Relaxed structures from a DFT study of the aqueous cleavage of the B-O bond of B(OH)2-OSi(OH)3 (a cluster model of borosilicate glass) by water (helped by H3PO4); 3 further explicit waters

They can include metastable forms and fragments. Learned potentials proposed many of the starting structures.

The products' complex (1 B, 16 H, 14 O, 1 P and 1 Si atoms, singlet), relaxed in B3LYP-D4 in a continuum of water:
33
pbc="F F F"
O -2.362 1.897 -0.529
Si -2.309 0.394 -1.198
O -1.262 0.317 -2.44
O -3.74 0.066 -1.931
O -1.97 -0.633 0.019
B -0.481 0.936 2.14
O -1.571 1.785 2.154
O -0.461 -0.177 2.92
O 0.329 3.016 -0.65
O 1.707 -1.747 -1.698
P 2.189 -0.298 -1.387
O 2.353 -0.152 0.167
O 3.654 -0.366 -1.976
O 1.354 0.785 -1.981
O 1.377 -2.032 2.082
O 0.585 1.278 1.341
O -0.125 -2.615 -0.104
H -2.193 1.947 0.438
H -0.302 0.487 -2.275
H -4.548 0.108 -1.399
H -2.286 1.477 2.733
H 0.275 -0.801 2.719
H 0.762 2.339 -1.217
H -1.344 -1.389 -0.087
H 0.96 -2.116 -1.106
H 2.054 -1.573 1.549
H 4.117 0.489 -2.023
H 1.854 -2.643 2.664
H -0.625 2.886 -0.814
H 1.644 0.408 0.647
H 0.441 2.041 0.71
H 0.344 -2.585 0.768
H -0.417 -3.531 -0.234

An intermediate (1 B, 16 H, 14 O, 1 P and 1 Si atoms, singlet), relaxed in B3LYP-D4 in a continuum of water:
33
pbc="F F F"
O 0.706 -0.053 2.016
Si 0.651 1.527 1.503
O -0.143 2.453 2.593
O 2.189 2.039 1.349
O -0.104 1.618 0.088
B -1.183 0.943 -0.596
O -2.426 0.876 0.166
O -1.291 1.553 -1.908
O 3.065 1.076 -1.068
O 1.497 -1.251 -0.172
P 0.269 -1.509 -1.119
O -0.871 -0.572 -0.76
O -0.215 -2.968 -0.985
O 0.786 -1.361 -2.561
O 1.114 1.047 -3.103
O -1.602 -3.397 1.067
O -1.861 -0.914 2.133
H -0.186 -0.454 2.198
H 0.162 2.471 3.512
H 2.637 1.777 0.508
H -2.709 1.758 0.446
H -2.013 1.167 -2.424
H 4.004 1.105 -1.309
H 2.869 0.136 -0.892
H 1.257 -0.909 0.75
H -2.21 -0.259 1.469
H -0.803 -3.172 -0.136
H 0.962 -0.347 -2.86
H 1.812 1.28 -2.449
H 0.259 1.382 -2.722
H -2.478 -3.746 0.838
H -1.767 -2.509 1.484
H -2.38 -0.787 2.942
